Calculated properties

r2SCAN on r2SCAN+rVV10 geometries run on Si(100)-(2×1), with one OH and one H on each dimer, and every OH on the same side of the row, intact adsorbed EtCOOH, coverage 0.85 per nm² (remark: the surface is metastable, as it has a lower form; at best metastable, as a reacted form is lower) finished: shift of the vacuum level by the adsorbate (relative to the adsorbate-free surface) = -0.13 eV
B3LYP-D4/C-PCM run on Y-O bond breaking by F⁻(aq) in Y₂O₃ modeled as an Y(OH)F(H₂O)-OY(OH)₂(H₂O) cluster, extra explicit waters: 3, etchant: 1 M, path: new group binds to the metal first (remark: this method missed its lab check; rough, as its top isn't a saddle; the metal has fewer neighbors than in many solids, so may react far more easily than its film; the metal may hold too few waters; ωB97M-V's barriers on metals are below measured ones; forms with a further bridge, which can be much lower, were left out) finished: Gibbs energy rise at 25 °C (between the two points that set ωB97M-V's barrier) = 32.5 kJ/mol
r2SCAN ΔSCF on r2SCAN+rVV10 geometries run on bare C54-TiSi2(001), surface Ti atom (bonded to 8 Si, and to Cl of the adsorbate; 0.1 Å above the adsorbate-free surface's top heavy atom; one of 2 alike) beside reacted MoCl5 (split into Cl3Mo (on Si and Ti) and 2 × Cl (on Ti)), coverage 0.64 per nm² (remark: its lab check passed, but had no case like this; the thin slab distorts; the surface is metastable, as it has a lower form; may be in another magnetic state; its calibration, in a metal, may not carry over; other products may be lower) finished: core-level Ti 2p3/2 binding energy (from the Fermi level, calibrated to one measured line) = 454.07 eV
r2SCAN+rVV10 run on Ca-substituted ZnO in the layered hexagonal phase, kept flat, with Ca at 8.33% cation-site occupancy, wz (0001) in-plane lattice, ε∥ = -2%, 1 SQS, Zn₄₄Ca₄O₄₈ (remark: not checked against measurements) finished: lattice constant a = 3.206 Å, lattice constant c = 5.315 Å
PBEsol on rescaled r2SCAN geometries run on VSi2 [P6222], P trapped at a vacancy of Si (remark: not checked against measurements) finished: log10 of the vacancies per host atom needed to trap half of the P (100 °C) = -89.3, log10 of the vacancies per host atom needed to trap half of the P (400 °C) = -49.9, log10 of the vacancies per host atom needed to trap half of the P (800 °C) = -31.6
ωB97M-V//r2SCAN+rVV10 run on ZnF2(110) with one added ZnF2 unit, ligand transfer F* + SiCl4 → Cl* + SiFCl3, which hands Cl to the added Zn atom (originally bonded to 5 F), 1.65 nm² cell (remark: r2SCAN+rVV10 missed its lab check on barriers; a barrierless path may exist) finished: activation barrier (from the adsorbed state) = 0.12 eV, transition-state energy (relative to the separated reactants) = -0.61 eV, reverse barrier (from the adsorbed products) = 0.80 eV
r²SCAN run on amorphous In-Ga mixed oxide with a molar In-to-Ga ratio of 3:1, O atom (bonded to 5 In; to 4 In without the defect; 2.71 Å from the defect) at interstitial H (charge -1; as H on metal; nearest metals In at 1.8 Å, In at 1.9 Å, In at 2.9 Å, In at 3.2 Å and In at 3.3 Å) (remark: such values missed their lab check; a learned potential made the glass; usually not the lowest form at this charge) finished: quadrupole coupling C_Q of ¹⁷O = -2.03 MHz, field-gradient asymmetry η = 0.45
HISS run on regular Si-Si bond with an added F atom near the SiO₂/Si₀.₅Ge₀.₅(001) interface, Si₀.₅Ge₀.₅ strained to Si, z = 1.6 Å into Si₀.₅Ge₀.₅, with z = 0 at interface 1 (remark: one site in one model; its depth differs with its charge; the same calculation in HSE06 missed its lab check) finished: transition level above valence band of Si0.5Ge0.5 (+1/-1) = 0.62 eV
DD-PBE0 on HSE06 geometries run on m-zirconium oxide, complex formed by a substitutional Y impurity at the Zr site and a substitutional Mg impurity at the Zr site (Y_Zr–Mg_Zr), charge 0, spin 1/2, about C1 symmetry, nucleus: O with 1 O at 1.32 Å, 1 Mg at 2.30 Å and 1 Zr at 2.32 Å, with the most spin finished: isotropic ¹⁷O hyperfine coupling a = -36.8 MHz, axial ¹⁷O hyperfine coupling b (A∥ = a + 2b) = -80.6 MHz, net spin on the atom (in its Voronoi cell) = 0.452 electrons
HSE06 on r2SCAN geometries run on amorphous In-Zn mixed oxide with a molar In-to-Zn ratio of 5:1, In atom (bonded to 4 O; 3.63 Å from the defect) at an O vacancy holding one H (charge +1; as H on metal; the missing O was bonded to 3 In; nearest metals In at 2.0 Å, In at 2.0 Å, In at 2.2 Å, Zn at 3.3 Å and In at 3.6 Å) (remark: such values missed their lab check, which had only other elements; a learned potential made the glass) finished: quadrupole coupling C_Q of ¹¹⁵In = 290 MHz
r²SCAN run on beryllium telluride [F4̄3m], [100] tensile deformation with full transverse and shear relaxation finished: transverse strain (perpendicular to the load and to [010], at 1% tensile strain) = -0.3 %, transverse strain (perpendicular to the load and to [010], at 2.5% tensile strain) = -0.7 %, transverse strain (perpendicular to the load and to [010], at 5% tensile strain) = -1.2 %, transverse strain (perpendicular to the load and to [010], at 7.5% tensile strain) = -1.7 %, transverse strain (perpendicular to the load and to [010], at 10% tensile strain) = -2.1 %, transverse strain (perpendicular to the load and to [010], at 12.5% tensile strain) = -2.5 %
HSE06 on r2SCAN geometries run on amorphous Ga-Zn mixed oxide with a molar Ga-to-Zn ratio of 1:2, O atom (bonded to 1 Ga and 3 Zn; 2.97 Å from the defect) at an O vacancy (charge +2; the missing O was bonded to 2 Ga and 2 Zn; nearest metals Zn at 2.1 Å, Ga at 2.2 Å, Ga at 2.5 Å, Zn at 2.6 Å and Zn at 3.1 Å) (remark: such values missed their lab check; a learned potential made the glass; includes a lasting rearrangement of the glass; the sign means little, as η is near 1) finished: quadrupole coupling C_Q of ¹⁷O = -3.90 MHz
binary-encounter-Bethe (BEB) theory on G0W0 levels//ωB97X-D3(BJ) run on gaseous InMe2(NiPr2), name: (diisopropylamido)dimethylindium (remark: not checked against measurements) finished: total electron-impact ionization cross section at 50 eV = 30.4 Å², total electron-impact ionization cross section at 70 eV = 32.0 Å², total electron-impact ionization cross section at 100 eV = 31.0 Å², total electron-impact ionization cross section at 200 eV = 24.6 Å², total electron-impact ionization cross section at 500 eV = 14.5 Å², total electron-impact ionization cross section at 1000 eV = 8.79 Å²
LAK on r2SCAN geometries run on amorphous Ga-Zn mixed oxide with a molar Ga-to-Zn ratio of 1:1, Zn atom (neighbours O at 1.92, 1.98, 1.99 and 1.99 Å; nearest metal Zn at 2.97 Å; 4.12 Å from the defect) at an O vacancy holding one H (charge 0; as H on metal; the missing O was bonded to 2 Ga and 1 Zn; nearest metals Ga at 1.9 Å, Ga at 2.0 Å, Zn at 3.4 Å, Ga at 3.7 Å and Ga at 3.7 Å) (remark: a learned potential made the glass; this form is never the stable one in HSE06) finished: net s spin on the atom (in its PAW sphere) = 0.002 electrons, net p spin on the atom (in its PAW sphere) = 0.001 electrons, net d spin on the atom (in its PAW sphere) = 0.000 electrons
HSE run on rock-salt magnesia, complex formed by a substitutional Sc impurity at the Mg site and a substitutional Li impurity at the Mg site (Sc_Mg–Li_Mg), lowest formation energy configuration for each q (remark: not checked against measurements) finished: transition level above valence band (+1/0) = 0.02 eV, pressure coefficient of the transition level's height above the valence band (+1/0) = -9 meV/GPa, pressure coefficient of the transition level's depth below the conduction band (+1/0) = 74 meV/GPa
r²SCAN run on TiAlN₂ [I4₁/amd], argon trapped by the titanium vacancy, Ar with 6 N, 7 Ti and 5 Al nearest neighbours, one Al moved onto an Ti site (Al_Ti antisite) finished: vibrational energy ħω of Ar in the fixed host (lowest of three modes) = 38 meV, vibrational energy ħω of Ar in the fixed host (middle of three modes) = 39 meV, vibrational energy ħω of Ar in the fixed host (highest of three modes) = 43 meV
r²SCAN run on In-doped polar orthorhombic ZrO₂ (Pca2₁) with In on 6.25% of cation sites and charge-compensating vacancies on 1.56% of O sites, (001)-oriented film at 0% epitaxial strain, biaxial, one Zr₃₀In₂O₆₃ special quasirandom structure, uniform switching in which polar layers become spacers and vice versa (remark: the same calculation in r2SCAN+rVV10 missed its lab check; real films switch at far lower fields) finished: intrinsic coercive field from the path's steepest slope (forward) = 7.8 MV/cm, intrinsic coercive field from the path's steepest slope (backward) = 7.5 MV/cm
r²SCAN run on ZrSi2 [Cmcm], cleavage on the (010) plane, C49 structure, axes c < a < b, cut between atomic planes 1.53 Å apart, with Si outermost on both sides finished: traction (at a rigid opening of 1.4 Å) = 14.6 GPa, traction (at a rigid opening of 1.9 Å) = 5.66 GPa, traction (at a rigid opening of 2.6 Å) = 1.81 GPa, traction (at a rigid opening of 3.6 Å) = 0.45 GPa
ωB97X-D3(BJ) run on pre-reaction complex of the gas-phase protolysis Hf(CH₃O)₂(NH₂)₂ + NH₃ → Hf(CH₃O)(NH₂)₃ + CH₃OH, total electron spin 0 finished: entropy at 298 K and 1 bar relative to the separated reactants = -145.5 J/(mol K), total Hirshfeld charge on the first reactant's atoms = -0.26 e
CCSD(T)//ωB97X-D3(BJ) run on the gas-phase dissociation PhNMe2 → C8H10N (SMILES [CH2]N(C)c1ccccc1) + H, parent molecule: N,N-dimethylaniline (remark: not checked against measurements) finished: bond dissociation energy at 0 K = 3.83 eV
LAK on r2SCAN geometries run on amorphous InGaZnO4 (cooled at 3 K/ps), O atom (bonded to 2 Ga and 2 Zn; 3.10 Å from the defect) at an O vacancy (charge 0; the missing O was bonded to 2 In and 1 Ga; nearest metals In at 1.4 Å, In at 2.3 Å, Ga at 2.4 Å, In at 3.1 Å and Zn at 3.2 Å) (remark: such values missed their lab check; a learned potential made the glass) finished: quadrupole coupling C_Q of ¹⁷O = 2.55 MHz
HSE06 on r2SCAN geometries run on amorphous In-Ga oxide (In:Ga = 2:1), O atom (of a hydroxyl; neighbours Ga at 1.98 Å (which has 5 O), In at 2.11 Å (6 O), In at 2.22 Å (6 O); H at 1.004 and 2.26 Å; 1.0 Å from the defect) at two interstitial H from a split H2 (charge 0; as one H on metal and a hydroxyl; the metals nearest to either H are In at 1.7 Å, Ga at 2.5 Å, In at 2.7 Å, In at 2.8 Å and In at 3.0 Å) (remark: such values missed their lab check; a learned potential made the glass) finished: quadrupole coupling C_Q of ¹⁷O = -4.66 MHz, field-gradient asymmetry η = 0.27
RPBE run on Nb3 cluster on Rh(111), most stable cluster geometry obtained, surface reaction not included (remark: the same calculation in r2SCAN+rVV10 missed its lab check) finished: binding energy per atom against isolated adatoms (positive if bound) = -0.23 eV, energy to detach one atom as an isolated adatom = -0.34 eV, energy per atom relative to the bulk metal = 0.24 eV, binding energy per atom against free atoms (positive if bound) = 6.14 eV
r²SCAN run on regular As-As bond with 2 added F atoms near the Al₂O₃/As-terminated GaAs(001) interface, depth 1.0 Å in the GaAs, upper As-terminated (001) face against Al₂O₃, interface 1 (remark: one site in one model; shallow levels aren't counted; the passivant doesn't stay bonded at the defect; the defect moves or rebonds away from this site) finished: stable charge across the gap of GaAs = -2 e
r2SCAN+rVV10 run on a shorted capacitor of monoclinic (P21/c) ZrO2 (001) between Ta-ended TaN(111) electrodes, 8 cation planes thick, clamped to the polar phase's lattice, twofold axis a along the polar phase's long axis, rock-salt TaN strained to fit the film, abrupt single-domain model, planes counted from an interface, mean of both sides (remark: not checked against measurements) finished: mean cation Bader charge in cation plane 1 = 2.19 e, mean cation Bader charge in cation plane 2 = 2.66 e, mean cation Bader charge in cation plane 3 = 2.67 e, mean cation Bader charge in cation plane 4 = 2.67 e
optB88-vdW//rev-vdW-DF2 run on cyclo[CCHCHCHCH]* → cyclo[CCCHCHCH]* + H* on Si/Ti-terminated Ti₅Si₃(0001) (remark: the same calculation in rev-vdW-DF2 missed its lab check; the program warned about an electronic state) finished: activation barrier from the adsorbed reactant = 0.34 eV
LAK on r2SCAN geometries run on amorphous In-Ga mixed oxide with a molar In-to-Ga ratio of 1:5, Ga atom (bonded to 4 O; 3.42 Å from the defect) at interstitial H (charge -1; as a hydroxyl; nearest metals Ga at 2.4 Å, In at 2.6 Å, Ga at 2.6 Å, Ga at 2.9 Å and In at 3.2 Å) (remark: such values missed their lab check; a learned potential made the glass; metals trap two of the electrons, and in HSE06 such forms are almost never as stable as charge +1; includes a lasting rearrangement of the glass) finished: quadrupole coupling C_Q of ⁷¹Ga = -9.8 MHz
r²SCAN run on ScAl [Pm-3m], free-standing 0.72 nm thick (110) film, 3 atomic layers, 300 K, current along [001], by projection on atomic spheres finished: share of the ballistic conductance (layer 1 from the top, Al/Sc) = 33.8 %, share of the ballistic conductance (layer 2 from the top, Al/Sc) = 32.4 %
r²SCAN run on O_i in a-In-Ga-Zn-O (In:Ga:Zn = 2:3:1), site where the 0 charge state forms a peroxide anion, each O coordinated to two In, at 2.11 and 2.17 Å for one O and 2.12 and 2.12 Å for the other (remark: a learned potential made the glass; not checked against measurements, and a related check on crystals missed; one site in one model; includes a lasting rearrangement of the glass) finished: transition level above valence band (0/-2) = 0.20 eV
PBE0-D3(BJ)/SMD//B3LYP-D4 run on aqueous cleavage of the Si-N bond of SiH3-NHSiH3 (a cluster model of hydrogen-rich nitride or polysilazane) by F⁻, 3 additional explicit water molecules, 1 M etchant, associative mechanism (remark: this method missed its lab check; rough, as its top isn't a saddle; ωB97M-V's Si-N barriers are far below those from measured etch rates) finished: log10 of the Eyring rate per bond in s⁻¹ (25 °C, 1 mol/L of etchant) = -1.4
r2SCAN+rVV10 run on N2O adsorbed on α-cristobalite SiO2(101) with 4.9 F per nm², coverage 0.61 per nm², intact finished: deformation energy of the surface = 0.01 eV, deformation energy of the adsorbate = 0.00 eV, interaction energy of the deformed adsorbate and surface = -0.25 eV, nonlocal dispersion term of the adsorption energy = -0.13 eV, zero-point energy change on adsorption = 0.02 eV, highest harmonic wavenumber of the adsorbate = 2343 cm-1
r²SCAN run on bulk diffusion of Hf in Ir (remark: this method missed its lab check) finished: migration barrier of the pair of substitutional Hf and a vacancy on Ir sites = 2.68 eV